Calculated properties

When a two-dimensional (2D) nanosheet of AlN (uniaxially strained by -1.6% along a shortest lattice vector) is calculated with PBE0@PBE, the electron affinity is 1.8 eV.
We ran HSE06+D3(BJ) on a two-dimensional (2D) nanosheet of GaIn5Te2Se4 (remark: doubtful) and found that its electron affinity is 4.1 eV.
When a sheet of In2TeSe (+2% uniaxial strain in its plane, at right angles to a shortest lattice vector) is calculated with PW91 (remark: doubtful), the electron affinity is 4.3 eV.
When a two-dimensional (2D) nanosheet of SnSb2Te4 is calculated with PBE+SOC, the electron affinity is 4.3 eV.
When a two-dimensional (2D) nanosheet of MoO2Br2 (biaxial in-plane strain ε = +0.5%) is calculated with rSCAN, the electron affinity is 5.7 eV.
When a two-dimensional (2D) nanosheet of GeSnI4 is calculated with PBE+D3(BJ), the electron affinity is 4.0 eV.
We ran RPBE on a sheet of ZrTe2O8 (on the lattice of ZrMo2O8) and found that its electron affinity is 5.8 eV.
We ran r²SCAN+rVV10 on a sheet of WSe2 (+0.5% biaxial strain in its plane) and found that its electron affinity is 3.7 eV.
We ran DFT-PBE on a two-dimensional (2D) nanosheet of MoWTe4 and found that its electron affinity is 3.7 eV.
We ran DFT-PBEsol on a two-dimensional (2D) nanosheet of WSSe (biaxial in-plane strain ε = +1%) (remark: doubtful) and found that its electron affinity is 4.2 eV.
When a two-dimensional (2D) nanosheet of SnGeSSe (uniaxially strained by +2% along a shortest lattice vector) is calculated with DFT-PBEsol, the electron affinity is 3.8 eV.
We ran PW91 on a two-dimensional (2D) nanosheet of BiSnSbTe4 (biaxial in-plane strain ε = -1.5%) and found that its electron affinity is 4.2 eV.
We ran DFT-PBE on a sheet of ZrSnS4 and found that its electron affinity is 6.3 eV.
When a sheet of PbSe is calculated with WC, the electron affinity is 3.2 eV.
When a two-dimensional (2D) nanosheet of GeSe is calculated with DFT (LDA), the electron affinity is 3.6 eV.
When a two-dimensional (2D) nanosheet of SnS2 (fixed PtS2 cell) is calculated with DFT-r2SCAN, the electron affinity is 4.9 eV.
We ran HSEsol on a sheet of BiSbSeTe2 (-1% biaxial strain in its plane) and found that its electron affinity is 4.4 eV.
We ran HSE06@PBE on a two-dimensional (2D) nanosheet of GeSb2Se2Te2 (remark: doubtful) and found that its electron affinity is 5.3 eV.
We ran DFT-PBE on a sheet of MoSe2 and found that its electron affinity is 3.9 eV.
We ran PBEsol+D3(BJ) on a two-dimensional (2D) nanosheet of BiSbS3 (remark: doubtful) and found that its electron affinity is 5.1 eV.
We ran DFT-r2SCAN on a two-dimensional (2D) nanosheet of BiAs3Se3Te3 (fixed BiSb3Se3Te3 cell) and found that its electron affinity is 5.0 eV.
When a two-dimensional (2D) nanosheet of Ge2TeSe (uniaxially strained by +1% along a shortest lattice vector) is calculated with rSCAN (remark: doubtful), the electron affinity is 3.7 eV.
When a sheet of WMoSe4 is calculated with DFT-PBE, the electron affinity is 3.7 eV.
We ran DFT-PBE on a two-dimensional (2D) nanosheet of GaIn4AlS6 (remark: doubtful) and found that its electron affinity is 4.4 eV.
We ran DFT-PBE on a two-dimensional (2D) nanosheet of ZrSSe (biaxial in-plane strain ε = +0.5%) (remark: doubtful) and found that its electron affinity is 5.2 eV.
When a two-dimensional (2D) nanosheet of Pb3Ge5S3Se5 is calculated with r²SCAN+rVV10 (remark: doubtful), the electron affinity is 4.2 eV.
When a two-dimensional (2D) nanosheet of MoSeTe is calculated with r²SCAN+rVV10, the electron affinity is 3.7 eV.
We ran DFT (LDA) on a two-dimensional (2D) nanosheet of BN and found that its electron affinity is 1.7 eV.
When a two-dimensional (2D) nanosheet of Pb2SeTe is calculated with DFT (LDA), the electron affinity is 3.9 eV.
We ran MS2 on a two-dimensional (2D) nanosheet of PtSSe (remark: doubtful) and found that its electron affinity is 4.0 eV.
When a two-dimensional (2D) nanosheet of PtSn2S4Se2 (biaxial in-plane strain ε = +0.8%) is calculated with DFT-PBEsol, the electron affinity is 4.8 eV.
We ran DFT-PBEsol on a sheet of InGa5Te6 (+2.4% biaxial strain in its plane) and found that its electron affinity is 3.8 eV.